Simulation summary

V2MnPd9 (space group P4/mmm, tetragonal); PET-OMat-S (machine-learned potential) (remark: without LO-TO splitting); highest zone-center phonon 210 cm-1
Sn2SSeTe2 (space group C2), C2 order with 50% unlike pairs; PBEsol; volume 30.4 Å³/atom
HfTi3N2 (space group P4mm); PET-MAD-S 1.6 (machine-learned potential); volume 12.9 Å³/atom
PbZrSe3 (space group Pm-3m, cubic); SCAN+rVV10; volume 28.1 Å³/atom
Y2Zn17 (space group R-3m, rhombohedral), -1.2% biaxial strain in the (0001) plane; PBEsol; reflectance at 589 nm 59.20 %; refractive index at 589 nm 4.040; extinction coefficient at 589 nm 3.769; refractive index at 193 nm 0.463; extinction coefficient at 193 nm 2.182
Ga3Y4BN8 (space group P3m1); r2SCAN; density 5.008 g/cm³; mean distance to the nearest neighbour 1.981 Å; lattice constant a 3.492 Å; lattice constant c 21.59 Å; mean distance from the Y site to its 4 nearest neighbours 2.211 Å
wadsleyite (Mg2SiO4) (space group Imma), at 20 GPa; HSE06; calculated band gap 7.34 eV [expt.: Mg2SiO4 (forsterite, Pnma) at ambient pressure: band gap = 8.4 eV (single crystal)]
WAs (space group Cmcm, orthorhombic), -1.5% biaxial strain in the (001) plane; r2SCAN; density of states within about 0.4 eV of the Fermi level 0.538 states/eV per atom; energy relative to the unstrained cell 7.270 meV/atom; mean in-plane stress, positive in tension -4.814 GPa
LuFeC2 (space group P4/nmm, tetragonal); r2SCAN+rVV10; volume 10.9 Å³/atom
ordered Cs0.5K0.5CuC2 (space group P4/mmm, tetragonal), on the lattice of KRbCu2C4; r2SCAN; calculated smallest direct gap 1.739 eV
CrFe5Ni (space group R3m, rhombohedral); PBEsol; density of states within about 0.2 eV of the Fermi level 1.451 states/eV per atom; spin polarisation near the Fermi level 1.83 %; largest spin moment on one atom 1.708 μB
Cs2TeO2F4 (space group I4/mmm, tetragonal); HSE06 (remark: doubtful: the cell's symmetry or starting geometry may have kept it from a lower structure); shear modulus (Hill average) 5.13 GPa; Young's modulus (Hill average) 13.79 GPa
Mn2AgAl3 (space group P4/mmm, tetragonal); r2SCAN; calculated band gap 0.00 eV
Fe3GaGe2 (space group P6/mmm, hexagonal); r2SCAN (remark: doubtful); formation energy -0.07 eV/atom
Pd7Ni (space group Fm-3m, cubic), spins alternating (111) planes; PBEsol; volume 14.1 Å³/atom
CePdSi (space group P6_3/mmc, hexagonal); PBEsol; volume 19.8 Å³/atom
HSbSe2 (space group C2/m, monoclinic); HSE06+D3; onset of strong absorption (10 per μm) 2.569 eV; reflectance at 589 nm 30.43 %; refractive index at 589 nm 3.442; extinction coefficient at 589 nm 0.243; refractive index at 193 nm 1.321; extinction coefficient at 193 nm 1.788
MoCo3 (space group R-3m); r2SCAN; magnetic moment 0.39 μB/atom
CaVMnP2 (space group I-4m2, tetragonal); rVV10 (remark: doubtful: it relaxed to a cell whose proportions differ from the given one's by over 8%); elastic constant C13 51.85 GPa; elastic constant C33 77.03 GPa; elastic constant C44 21.62 GPa; largest spin moment on one atom 2.134 μB; magnetocrystalline anisotropy (positive for an easy axis) 0.045 meV/atom; magnetocrystalline anisotropy per volume (positive for an easy axis) 0.425 MJ/m³
C6H11NO2 (space group Pna21), at 2 GPa; r2SCAN+D3(BJ); volume 7.1 Å³/atom
Mg4LaAl3 (space group P4/mmm, tetragonal); PET-OMat-S (machine-learned potential); bulk modulus 47 GPa
KGaC2O6 (space group R-3); PBEsol; median energy of the optical transitions 11.33 eV
ordered Ba0.5Sr0.5ZrO3 (space group Imm2, orthorhombic), -2% uniaxial strain along [100]; rigid-ion Morse (force field); energy relative to the unstrained cell 4.216 meV/atom; uniaxial stress, positive in tension -4.672 GPa
Sr2Cd3ZnGa4 (space group P-4m2); PET-OMat-S (machine-learned potential); formation energy -0.29 eV/atom
BaCu2TiS4 (space group I222); PBEsol; formation energy -1.11 eV/atom
Sc3SbIn2F14 (space group Imm2, orthorhombic), at 20 GPa; HSE06; calculated smallest direct gap 4.350 eV
In5GaP3Sb3 (space group P3m1, trigonal), +2.4% uniaxial strain along [0001]; SG4; energy relative to the unstrained cell 4.471 meV/atom; uniaxial stress, positive in tension 2.104 GPa
KO3I (space group P2_1/m, monoclinic); PBEsol; density 3.764 g/cm³; mean distance to the nearest neighbour 2.020 Å; lattice constant a 4.306 Å; lattice constant b 6.375 Å; lattice constant c 7.189 Å; β of the conventional cell 106.9 ° [expt.: density = 3.89 g/cm³ (monoclinic)]
TiSi2C3 (space group P3m1, trigonal); r2SCAN+rVV10; density 3.662 g/cm³; mean distance to the nearest neighbour 1.839 Å; lattice constant a 2.782 Å; lattice constant c 9.477 Å; mean distance from the Ti site to its 7 nearest neighbours 2.676 Å
InGa3N3As (space group R3m, rhombohedral); HSE06 (remark: doubtful); density of states within about 0.2 eV of the Fermi level 0.109 states/eV per atom
ordered GaSe0.2S0.8 (space group Immm, orthorhombic); LDA; density of states within about 0.2 eV of the Fermi level 0.418 states/eV per atom
Rb2CoF4 (space group I4/mmm, tetragonal), -2% uniaxial strain along [110]; PBEsol; calculated band gap 0.00 eV